Calculated properties

| formula | system | method | remark | result |
|---|---|---|---|---|
| bare Cu(111) | reaction CoCp(CO)2 → Co(CO)2* + C5H5* (CoCp(CO)2 = dicarbonyl(cyclopentadienyl)cobalt) at a full inhibitor layer of aniline (bound by aniline → C6H6N* + ½ H2; 5.4 per nm²), 1.48 nm² cell | rev-vdW-DF2//r2SCAN+rVV10 | not checked against measurements; a surface atom is drawn up, over an unknown barrier; from a constrained structure, not a true saddle; its electronic state is in doubt | transition-state energy (relative to the separated reactants) 2.70 eV; activation barrier (from the adsorbed state) 3.06 eV; shift of the transition-state energy by the inhibitor (inhibited less uninhibited surface, each at its best site) 2.99 eV |
| clean (100)-oriented TiN surface | reaction Ru(EtCp)(NC4H4) → Ru(EtCp)* + NC4H4* (Ru(EtCp)(NC4H4) = (ethylcyclopentadienyl)(pyrrolyl)ruthenium) at a full inhibitor layer of butanethiol (bound by BuSH → C4H9S* + ½ H2; 5.6 per nm²), less one molecule per cell,, 1.78 nm² cell | rev-vdW-DF2//r2SCAN+rVV10 | not checked against measurements; from a constrained structure, not a true saddle; the reference layer relaxed to a lower form | transition-state energy (relative to the separated reactants) 4.18 eV; activation barrier (from the adsorbed state) 4.66 eV; shift of the transition-state energy by the inhibitor (inhibited less uninhibited surface, each at its best site) 4.46 eV |
| bare Ru(0001) surface | reaction Ru(acac)3 → Ru(acac)2* + acac* (Ru(acac)3 = tris(acetylacetonato)ruthenium) at a full inhibitor layer of aniline (bound by aniline → C6H6N* + ½ H2; 1.9 per nm²), less one molecule per cell,, 1.57 nm² cell | r2SCAN+rVV10 | not checked against measurements | transition-state energy (relative to the separated reactants) -2.18 eV; activation barrier (from the adsorbed state) 0.98 eV; shift of the transition-state energy by the inhibitor (inhibited less uninhibited surface, each at its best site) 1.81 eV; reaction energy (from the separated reactants to the adsorbed products) -2.45 eV |
| amorphous HfO2 with 6.7×10¹⁴ OH/cm² | reaction [C6H6N]* + Hf(NO3)4 → NO3* + [C6H6N]Hf(NO3)3 at a full inhibitor layer of aniline (bound by aniline + OH* → C6H6N* + H2O; 4.2 per nm²), less one molecule per cell,, 1.19 nm² cell | optB88-vdW//r2SCAN+rVV10 | not checked against measurements; from a constrained structure, not a true saddle; one patch of a glass that a learned potential made | transition-state energy (relative to the separated reactants) -0.12 eV; activation barrier (from the adsorbed state) 0.87 eV |